Calculations on ordered Hf<sub>0.75</sub>Zr<sub>0.25</sub>O<sub>2</sub> (Pmm2) with HSE06@PBE yield a calculated E<sub>g</sub>^dir of 6.530 eV.
With HSE06, we obtain for the barium strontium iron hydride BaSrFeH<sub>6</sub> (F-43m) (using the BaCaFeH<sub>6</sub> cell parameters) a calculated E<sub>g</sub>^dir of 3.338 eV.
With HSE06@PBE, we obtain for In<sub>3</sub>P<sub>2</sub>As (P3m1) a calculated E<sub>g</sub>^dir of 1.057 eV.
Experiment gives unstrained SiC (cubic, F-43m) a smallest direct gap of 6.0 eV (300 K). Calculations on 8H-silicon carbide (+1.6% uniaxial strain parallel to [1-100]) with HSE06@PBE yield a calculated E<sub>g</sub>^dir of 3.822 eV.